{"formula": "Ga2Al2NSb3", "sg": "P-4m2", "xc": "DFT (PBE)", "remark": "doubtful: it includes the strain energy of another functional's geometry", "E_form [eV/atom]": 0.10}